[r2SCAN meta-GGA] CaLa4Te5 [I4/mmm]: electron phonon coupling lambda = 0.43, three lowest branches share of lambda = 21 %, superconducting temperature = 0.28 K, superconducting temperature anisotropic = 0.34 K, superconducting temperature by McMillan's formula = 0.32 K, superconducting temperature by Allen and Dynes formula = 0.33 K
[r2SCAN meta-GGA] Cu7Ag [Fm-3m]: electron phonon coupling lambda = 0.14, three lowest branches share of lambda = 16 %, superconducting temperature = 0.00 K, superconducting temperature anisotropic = 0.00 K, Sommerfeld coefficient with phonon enhancement = 6.1 mJ/(K² mol of formula units), states of both spins at Fermi level = 0.28 per eV per atom
[r2SCAN meta-GGA] Ti4GeC3 [P6_3/mmc]: electron phonon coupling lambda = 0.30, three lowest branches share of lambda = 14 %, superconducting temperature = 0.00 K, superconducting temperature anisotropic = 0.00 K, Sommerfeld coefficient with phonon enhancement = 7.7 mJ/(K² mol of formula units), states of both spins at Fermi level = 0.32 per eV per atom
[r2SCAN meta-GGA] Sc3Se2S2 [C2/m]: electron phonon coupling lambda = 0.24, three lowest branches share of lambda = 12 %, superconducting temperature = 0.00 K, superconducting temperature anisotropic = 0.00 K, Sommerfeld coefficient with phonon enhancement = 5.8 mJ/(K² mol of formula units), states of both spins at Fermi level = 0.28 per eV per atom